DFT results

| Crystal | System | Method | Shortest bond from adsorbate Rh to surface Rh [Å] | Shortest bond from adsorbate C to surface Rh [Å] | Longest Rh-C bond length within the adsorbate [Å] | Longest C-C bond length within the adsorbate [Å] |
|---|---|---|---|---|---|---|
| Rh(C2H4)2Cp adsorbed on Rh(211) precovered with 7.3 CO per nm² | lateral cell area: 1.78 nm² | rev-vdW-DF2 | 2.78 | 2.12 | 2.20 | 1.48 |